Simulation summary

cubic NdTl3 (Pm-3m, No. 221), neutral Nd vacancy, 32-atom cell, Nd-rich growth conditions | PBEsol | formation energy: 2.5 eV
hexagonal Ga3Ir2Mg3Rh(10-10) surface (P-62m, No. 189), t_film = 12.6 Å | MS1 | WF: 4.2 eV
monoclinic As6Ga4In3P (Cm, No. 8) | PBEsol | B_0: 63 GPa
tetragonal CoGaGe (P4/nmm, No. 129), Au dopant on a Co site, 1-in-8 replacement | PBEsol | electronic density of states near the Fermi level (within about 0.4 eV): 0.478 states/eV per atom | spin polarization ratio near the Fermi energy: -6.42 % | total spin magnetic moment of the cell: 4.018 μ_B | maximum local spin moment: 0.612 μ_B